Computed values

formula; space group; case; theory; calculated band-gap energy [eV]
NiPbO3; R-3; -; PBEsol+DMFT; 0.4
GaAl3N3As; Amm2; using the GaAl3N3P cell parameters; HSE06; 0.0
CaMgAg2; C2/m; -; HSE06; 0.0
HfSn3S8; R-3m; -; DD-r²SCANH; 1.9